First-principles data

Ru3Ir2Co (P-3m1), (10-10) face, 6.9 Å thin film; PBEsol; work function Φ 4.96 eV
Nb4W3 (R-3m), (0001) surface, 19.4 Å film; r2SCAN+SOC; work function Φ 4.12 eV
PtAu (Cmmm), (100) surface, 5.6 Å film; HSE06; work function Φ 5.10 eV
Rh3Sn (Pm-3m), (111) face, 6.8 Å thin film; rev-vdW-DF2; work function Φ 4.88 eV
V3W3Mo2 (Immm), (100) surface, 7.7 Å film; r2SCAN; work function Φ 4.03 eV
IrRh2, thin film exposing the (001) face, with a thickness of about 11 Å; HSE06; work function Φ 5.53 eV
Sc2CoGa, (110) film, about 9 Å thick, with Cu for the outermost Ga; HSEsol; work function Φ 3.56 eV
ZrCoNiSn (F-43m), (110) face, 8.8 Å thin film; HSE06; work function Φ 3.90 eV
YAlC (Cmcm), (110) face, 16.2 Å thin film; HSE06; work function Φ 3.21 eV
BaAgSb, (100) film, about 7 Å thick (on the ordered crystal's own axes), with Cu for the outermost Ag; HSE06 (remark: doubtful: the cells may be in different spin or electronic states, so their differences needn't come from the stated change); work function Φ 3.41 eV
Co (P6/mmm), (10-10) face, 11.2 Å thin film; HSE06; work function Φ 4.41 eV [measured: Co (hcp, P63/mmc): work function 5 eV]
Pd2Ni3GeSi3 (Amm2), (010) face, 10.7 Å thin film; HSE06; work function Φ 4.80 eV
Sc2InS (R-3m), (11-20) face, 7.1 Å thin film; r2SCAN; work function Φ 3.16 eV
WSnS4 (Cm), sheet, 3 layers; HSE06 (remark: doubtful: the result may have an error that comes from the set-up or the analysis); work function Φ 6.12 eV
Au3InSb2 (I4/mmm), (110) face, 8.4 Å thin film; r2SCAN; work function Φ 4.40 eV
CN (Pnnm), (010) face, 7.9 Å thin film; TASK (remark: doubtful); work function Φ 3.97 eV